First-principles data

diffusion of aluminum in bulk iridium was studied in RPBE (remark: the same calculation in r2SCAN missed its lab check), where its migration energy of the Al–vacancy pair on Ir sites equals 2.33 eV.